Mo1 P1 [P-6m2], WC-type, (0001)[1-100] shear, other stress components relaxed
functional: r2SCAN
ε⊥ (normal to the slip plane) at shear strain γ = 19.2%: 1.6 %
ε⊥ (normal to the slip plane) at shear strain γ = 21%: 1.7 %